DFT results

Within r2SCAN meta-GGA, CuI (F-43m) (pure shear stress on the (111) plane in the [11-2] direction) is found to have an interatomic distance of the most elongated Cu-I neighbor pair at 38.5% applied shear strain of 2.703 angstrom, an interatomic distance of the most elongated Cu-I neighbor pair at 42% applied shear strain of 2.726 angstrom, an interatomic distance of the most elongated Cu-I neighbor pair at 45.5% applied shear strain of 2.758 angstrom, an interatomic distance of the most elongated Cu-I neighbor pair at 46.4% applied shear strain of 2.771 angstrom, an interatomic distance of the most elongated Cu-I neighbor pair at 47.2% applied shear strain of 2.798 angstrom and an interatomic distance of the most elongated Cu-I neighbor pair at 48.1% applied shear strain of 2.833 angstrom.